DFT results

In4AsPSb2 in Pm was studied in PET-OMat-S+D3(BJ) (machine-learned potential), where its volume equals 30.8 Å³/atom.

Within DFT-PBEsol, a (110) slab of chalcopyrite AgInS2 in I-42d (6.2 Å film) is found to have an electron affinity of 4.35 eV.